DFT results

Compound & Space group & Method & C11 [GPa] & C12 [GPa] & C13 [GPa] & C22 [GPa] & C23 [GPa] & C33 [GPa] \\
\hline
monoclinic Bi4O5Br2 & No. 4 & r²SCAN & 55.9 & 16.6 & 27.2 & 88.7 & 14.8 & 79.8 \\